DFT results

clean amorphous HfO2, (cyclopentadienyl)tris(dimethylamido)hafnium adsorbed, in-plane cell area 1.19 nm² | optB88-vdW//r2SCAN+rVV10 (remark: not checked against measurements; crowded by its periodic images; one patch of a glass that a learned potential made) | adsorption energy for molecular (undissociated) adsorption, negative if favorable: -2.93 eV
bare W(110) slab, (cyclopentadienyl)tris(dimethylamido)zirconium adsorbed on a full inhibitor layer of (dimethylamino)trimethylsilane (bound by SiMe3(NMe2) → SiC5H14N* + ½ H2; 2.0 per nm²), less one molecule per cell,, in-plane cell area 1.48 nm² | rev-vdW-DF2//r2SCAN+rVV10 (remark: not checked against measurements) | adsorption energy for molecular (undissociated) adsorption, negative if favorable: -1.78 eV
bare TiN(100), MoCl5 adsorbed on a full inhibitor layer of iodoethane (bound by EtI → C2H5* + I*; 1.7 per nm²), 1.78 nm² cell | r2SCAN+rVV10 (remark: not checked against measurements; its electronic state is in doubt; the inhibitors move aside, over an unknown barrier) | adsorption energy for molecular (undissociated) adsorption, negative if favorable: -5.46 eV
bare Ru(0001), tricarbonyl(trimethylenemethane)ruthenium adsorbed on a full inhibitor layer of phenylphosphonic acid (bound by PhPO3H2 → PC6H6O3* + ½ H2; 1.9 per nm²), less one molecule per cell,, 1.57 nm² cell | rev-vdW-DF2//r2SCAN+rVV10 (remark: not checked against measurements) | adsorption energy for molecular (undissociated) adsorption, negative if favorable: -3.36 eV
bare Cu(110), HfCl4 adsorbed on a full inhibitor layer of butanethiol (bound by BuSH → C4H9S* + ½ H2; 5.6 per nm²), 1.08 nm² cell | rev-vdW-DF2//r2SCAN+rVV10 (remark: not checked against measurements) | adsorption energy for molecular (undissociated) adsorption, negative if favorable: -0.29 eV
SiOCH model surface of methylated a-SiO2 (2.8 Si-CH3/nm², 1.4 OH/nm²), bis(N,N'-diisopropylacetamidinato)manganese adsorbed, in-plane cell area 1.45 nm² | optB88-vdW//r2SCAN+rVV10 (remark: not checked against measurements; one patch of a glass that a learned potential made; the slab may have a lower form) | adsorption energy for molecular (undissociated) adsorption, negative if favorable: -1.45 eV